DFT results

| Crystal | Space group | Case | Functional | Remark | E$_{vac}$ − E$_{VBM}$ [eV] |
|---|---|---|---|---|---|
| K$_6$AsBi | P$\bar{6}$m2 | (11$\bar{2}$0) facet, 5.9 Å thick film | DFT-HSE06 | - | 2.1 |
| Cs$_2$AgNbS$_4$ | Fddd | (010) facet, 10.6 Å thick film | DFT (LDA) | - | 4.7 |
| CaInBr3 | Cmcm | (010) surface, 13.8 Å film | DFT-PBEsol | - | 5.6 |
| In5Ga3Te4Se4 | Cm | sheet, 2 layers | rVV10 | doubtful | 5.2 |